First-principles data

crystal; space group; system; functional; remark; result
ordered Ga0.5Al0.25In0.25O; R-3m; (1,1) superlattice; DFT-r2SCAN; -; enthalpy of formation -1.80 eV atom⁻¹
ordered GeSe0.5Te0.5; -; ultrathin sheet; HSEsol; -; calculated E_gap 1.00 eV
K2Na2PoTe; P4mm; (1,1) superlattice; DFT-PBEsol; -; "strong-absorption onset (α = 10 μm⁻¹) 2.748 eV; reflectivity R(λ = 589 nm) 20.27 %; 589 nm refractive index 2.619; extinction coefficient at 589 nm 0.203; 193 nm refractive index 0.972; extinction coefficient at 193 nm 1.612"
HfZrCu2Ga2; P-3m1; 1 + 1 superlattice; OFR2; -; DOS within ~0.4 eV of EF 0.632 states/eV per atom
Au2InSn; P-3m1; (2,2) superlattice; DFT-PBEsol; doubtful: differences from other cells or methods may come from unequal k-meshes, smearings or other settings; bulk elastic modulus 91 GPa
ordered Mo0.5W0.5Ge2; Cmme; (2,2) superlattice; DFT-r2SCAN; -; DOS within ~0.4 eV of EF 0.216 states/eV per atom
V3Ru; Cmcm; -; DFT-r2SCAN; -; "volumetric mass density 7.982 g/cm3; average nearest-neighbor distance ⟨dNN⟩ 2.544 Å; lattice parameter along the a axis 5.976 Å; cell length b 8.401 Å; c-axis lattice parameter 4.208 Å; avg. distance from V to its 8 NNs 2.577 Å"
ordered IrSi0.5Ge0.5P; Pm; (2,2) superlattice; WC; -; volume 15.4 Å3/atom